Computed values

When interstitial Br (Brᵢ) diffusion in boron monoarsenide (space group F-43m) (zinc-blende, 1+ charge state) is calculated with HSE06, the barrier to long-range migration in three dimensions is 1.23 eV. When interstitial Fe (Feᵢ) diffusion in boron nitride (zinc-blende, 2+ charge state) is calculated with RPA+ on HSE06's orbitals (remark: At the highest saddle the closed shell isn't the lowest electronic state; this method missed its lab check), the E_mig for diffusion in three dimensions is 3.54 eV. When interstitial N (Nᵢ) diffusion in zinc monoxide (space group P6₃mc) (wurtzite, 1+ charge state, unpaired electrons: 2) is calculated with HSE06, the barrier to long-range migration in three dimensions is 3.17 eV. When interstitial Cu (Cuᵢ) diffusion in elemental silicon (space group Fd-3m) (diamond-cubic, neutral charge state, unpaired electrons: 1) is calculated with HSE06 (remark: At the lowest form or the saddle a carrier is only weakly bound, and spreads over much of the supercell), the barrier to long-range migration in three dimensions is 0.24 eV.